Calculations on ordered ZnS0.25Se0.75 (P-43m) (pressure: 2 GPa) with PBEsol yield a lowest zone-center optical phonon frequency (negative if imaginary) of 60.60 cm-1, a mean κ_lat (T = 300 K) of 17.98 W/m·K and a direction-averaged lattice contribution to the thermal conductivity at 300 K with every element isotopically pure of 18.73 W/m·K.
Calculations on GeSiCSn (P3m1) with MACE-MPA-0 (machine-learned potential) yield a lowest zone-center optical phonon frequency (negative if imaginary) of 81.94 cm-1.
With PBEsol, we obtain for PbBe2SiP4 (I-4) a lowest zone-center optical phonon frequency (negative if imaginary) of 105.1 cm-1, a mean κ_lat (T = 300 K) of 28.43 W/m·K, a lattice thermal conductivity κ⊥ (normal to c) at 300 K of 30.27 W/m·K, a lattice thermal conductivity in the c direction at 300 K of 24.75 W/m·K and a direction-averaged lattice contribution to the thermal conductivity at 300 K with every element isotopically pure of 28.73 W/m·K.
Calculations on ordered MgS0.25Se0.75 (Pmmm) with SevenNet-0 (machine-learned potential) yield a lowest zone-center optical phonon frequency (negative if imaginary) of 79.10 cm-1.
With LDA, we obtain for LuHfB4 (Pmmm) a lowest zone-center optical phonon frequency (negative if imaginary) of 161.2 cm-1.
Calculations on GaNb2SnSb2 (P-4m2) with HSE06 yield a lowest zone-center optical phonon frequency (negative if imaginary) of 95.57 cm-1.
With r2SCAN, we obtain for CaIr2SiPb (I4mm) a lowest zone-center optical phonon frequency (negative if imaginary) of 95.19 cm-1.
With rigid-ion Morse (force field), we obtain for barium zirconium oxide (R-3c) (remark: doubtful) a lowest zone-center optical phonon frequency (negative if imaginary) of 134.6 cm-1.
With HSE06, we obtain for BaRaSe2 (R-3m) a lowest zone-center optical phonon frequency (negative if imaginary) of 61.04 cm-1.
Calculations on CuMoFr2I6 (Fm-3m) (pressure: 1.5 GPa) with PBEsol (remark: not the ground state) yield a lowest zone-center optical phonon frequency (negative if imaginary) of 15.67 cm-1.
Calculations on YTiN2 (R-3m) (on the lattice of YHfN2) with HSE06 yield a lowest zone-center optical phonon frequency (negative if imaginary) of 120.2 cm-1.
Calculations on Ca2ScAuO6 (Fm-3m) with r2SCAN+D3(BJ) yield a lowest zone-center optical phonon frequency (negative if imaginary) of -232.6 cm-1, an orientationally averaged electronic relative permittivity εr,∞ of 5.229, a static refractive index n(0) averaged over directions of 2.287 and a Δn (ne − no) of 0.000.
With PET-OMat-S+D3(BJ) (machine-learned potential), we obtain for 1T-HfSe2 (P-3m1) (at 1.5 GPa) a lowest zone-center optical phonon frequency (negative if imaginary) of 93.08 cm-1.
With HSE06, we obtain for InAgGeSe4 (I-4) (uniaxial strain ∥ [001]: +1%) a lowest zone-center optical phonon frequency (negative if imaginary) of 47.11 cm-1.
Calculations on strontium dioxide (Cmcm) (ε_biax = -1% in the (001) plane) with PBEsol yield a lowest zone-center optical phonon frequency (negative if imaginary) of 103.1 cm-1, an orientationally averaged electronic relative permittivity εr,∞ of 2.887 and a static refractive index n(0) averaged over directions of 1.699.
Calculations on Al3Rh2Mn (P4/mmm) (keeping the MnCo2Al3 lattice) with r2SCAN yield a lowest zone-center optical phonon frequency (negative if imaginary) of 142.1 cm-1.